Computed values

Within BEEF-vdW, Sc4SSeTe4 (space group Pm) is found to have a hole conductivity effective mass (directional harmonic mean) of 0.308 m0.

Within MS-B86bl, cadmium mercury magnesium telluride (Cd₂HgMgTe₄) (space group Pmm2, #25) is found to have a hole conductivity effective mass (directional harmonic mean) of 0.180 m0.

Within rev-vdW-DF2, Cl1 Ir1 Te1 (space group P3m1, #156) is found to have a hole conductivity effective mass (directional harmonic mean) of 0.873 m0, a modulus of rigidity (Hill average) of 21.14 GPa, a polycrystalline Young's modulus (Hill) of 53.69 GPa, a C11 of 119.4 GPa and a C12 of 41.98 GPa.

As1 Co1 O4 (space group C2/m, #12) was studied in HSE06+D3(BJ) (remark: doubtful), where its hole conductivity effective mass (directional harmonic mean) equals 2.762 m0.

As1 O1 S2 Sb1 (space group Cmc2₁, #36) was studied in rVV10 (remark: doubtful), where its hole conductivity effective mass (directional harmonic mean) equals 0.679 m0.

Within optB88-vdW, As1 Bi2 Ca4 Sb1 Zn2 (space group Cm, #8) (remark: doubtful: the gap is so narrow that the bands may be inverted) is found to have a hole conductivity effective mass (directional harmonic mean) of 0.111 m0.

magnesium cadmium mercury selenide (Mg₂Cd₃HgSe₆) (space group P3m1, #156) was studied in GGA-PBEsol, where its hole conductivity effective mass (directional harmonic mean) equals 0.178 m0, its modulus of rigidity (Hill average) equals 14.96 GPa, its polycrystalline Young's modulus (Hill) equals 40.81 GPa, its C11 equals 75.83 GPa and its C12 equals 40.74 GPa.

Within r2SCAN+D4, Cl6 Cu2 Te1 (space group R-3, #148) (remark: doubtful) is found to have a hole conductivity effective mass (directional harmonic mean) of 3.793 m0.

Br3 Cl1 Fr2 K2 (space group Pm, #6) was studied in r2SCAN meta-GGA (remark: doubtful), where its hole conductivity effective mass (directional harmonic mean) equals 2.009 m0.

Within r2SCAN meta-GGA, Br1 Cl1 F2 Pd1 Rb2 (space group Amm2, #38) (remark: doubtful) is found to have a hole conductivity effective mass (directional harmonic mean) of 2.071 m0.

Within rMS-RPBEl, strontium gold phosphide (Sr₂AuP) (space group R-3m, #166) is found to have a hole conductivity effective mass (directional harmonic mean) of 0.728 m0.

Within DFT-LDA, Cd2 Mg2 S2 Te3 Zn1 (space group Cm, #8) is found to have a hole conductivity effective mass (directional harmonic mean) of 0.495 m0.

SrS3 (space group Pc) was studied in mTASK, where its hole conductivity effective mass (directional harmonic mean) equals 0.995 m0.

Within r2SCAN meta-GGA, barium lead telluride (BaPbTe₂) (space group R-3m, #166) is found to have a hole conductivity effective mass (directional harmonic mean) of 0.418 m0.

ordered Mg₀.₈Zn₀.₂S (space group I4/m, #87) was studied in r2SCAN meta-GGA (remark: doubtful), where its hole conductivity effective mass (directional harmonic mean) equals 0.743 m0.

Within HSE06 hybrid DFT, Ba2 La2 O2 Se3 (space group C2/m, #12) (remark: doubtful) is found to have a hole conductivity effective mass (directional harmonic mean) of 0.624 m0.

Within BEEF-vdW, calcium strontium zirconium oxide (Ca₂SrZr₂O₇) (space group I4/mmm, #139) is found to have a hole conductivity effective mass (directional harmonic mean) of 1.449 m0.

Within SCAN, Be5 Cd1 S4 Te2 (space group P3m1, #156) is found to have a hole conductivity effective mass (directional harmonic mean) of 0.355 m0.

Within TASK, sodium silver gold fluoride (Na₃Ag₂AuF₆) (space group C2/m, #12) (remark: doubtful) is found to have a hole conductivity effective mass (directional harmonic mean) of 1.286 m0.

Li2Al2SSe3 (space group C2) was studied in TASK (remark: doubtful), where its hole conductivity effective mass (directional harmonic mean) equals 0.780 m0.

Within MVS, potassium lithium phosphide (KLi₂P) (space group R3m, #160) (remark: doubtful) is found to have a hole conductivity effective mass (directional harmonic mean) of 0.624 m0.

Within mBEEF, Ac1 K2 Sb1 Se4 (space group P2/m, #10) is found to have a hole conductivity effective mass (directional harmonic mean) of 0.990 m0.

Br6 Na2 P1 Tl1 (space group R-3, #148) was studied in r2SCAN meta-GGA, where its hole conductivity effective mass (directional harmonic mean) equals 0.423 m0.

Within r2SCAN+D3(BJ), Bi1 O1 S2 Sb1 (space group P4/nmm, #129) is found to have a hole conductivity effective mass (directional harmonic mean) of 0.051 m0.